[HSE06, as a correction to r²SCAN+rVV10] (010)-oriented VSbO₂F₆ surface (Amm2): ionisation energy calculated with HSE06 = 11.17 eV, hybrid-functional (HSE06) electron affinity at the most stable facet = 6.38 eV
[HSE06, as a correction to r²SCAN+rVV10] (112̄0)-oriented CdMg₃Te₃S surface (R3m), against: water: ionisation energy calculated with HSE06 = 6.22 eV, electron affinity χ calculated with HSE06 = 3.60 eV
[HSE06, as a correction to r²SCAN+U+rVV10] (010)-oriented Mo₃MgF₂₀ surface (P2₁/c): ionisation energy calculated with HSE06 = 10.41 eV, hybrid-functional (HSE06) electron affinity at the most stable facet = 6.59 eV
[HSE06, as a correction to r²SCAN+rVV10] (011)-oriented W₄NaK₃Cs₄S₁₆ surface (P1), against: water: ionisation energy calculated with HSE06 = 5.69 eV, electron affinity χ calculated with HSE06 = 3.04 eV